Computed values

LDA gives a (010) slab of ordered Mg0.25Zn0.75Se0.25Te0.75 (Cm, monoclinic) (4.3 Å film) an ionisation energy of 5.98 eV.

HISS+SOC predicts that a (010) slab of CdAg2SiSeTe3 (Cm, monoclinic) (17.5 Å film) has an ionisation energy of 5.84 eV.

PBEsol gives a (010) slab of ordered In0.8Al0.2P0.4Sb0.6 (Cm, monoclinic) (8.7 Å film) an ionisation energy of 4.87 eV.

LDA gives the (010) surface of Zn3SeTe2 (Cc) (12.6 Å film) an ionisation energy of 5.35 eV.

SCAN+rVV10 predicts that a (010) slab of ordered Cd0.6Hg0.4Se0.4Te0.6 (Cm, monoclinic) (6.7 Å film) has an ionisation energy of 5.44 eV.

HSE06 predicts that a (11-20) slab of GaTl2LiF6 (P-3m1, trigonal) (5.9 Å film) has an ionisation energy of 7.96 eV.

HSEsol predicts that a (100) slab of tetragonal AgCsCl2 (5.0 Å film) has an ionisation energy of 6.66 eV.

PBEsol gives a (100) slab of TcSrO3 (C2/m, monoclinic) (18.2 Å film) an ionisation energy of 3.50 eV.

HSE06 gives a (001) slab of BiF2Cl (about 14 Å thick (on the ordered crystal's own axes)) an ionisation energy of 8.76 eV.

LDA gives a (001) slab of BiLaO4 (C2/c, monoclinic) (6.2 Å film) an ionisation energy of 5.79 eV.

HSE06 predicts that a (010) slab of CrTl2AgCl6 (C2/m, monoclinic) (6.9 Å film) has an ionisation energy of 7.57 eV.

PBEsol+D3(BJ) gives a two-dimensional structure of Ag2TeI6 (P-31m, trigonal) (2 layers) an ionisation energy of 5.77 eV.

rVV10 gives a two-dimensional structure of ordered HfSe1.5Te0.5 (Pm, monoclinic) (2 layers) an ionisation energy of 5.08 eV.

r2SCAN+rVV10 predicts that a sheet of NiO2 (P63mc) (3 layers) has an ionisation energy of 8.50 eV.

HISS gives a (010) slab of Ca2CdAsBi (Cmc2_1, orthorhombic) (8.1 Å film) an ionisation energy of 3.35 eV.

TM predicts that a (100) slab of TlLi2AsS4 (I-42m, tetragonal) (9.9 Å film) has an ionisation energy of 5.96 eV.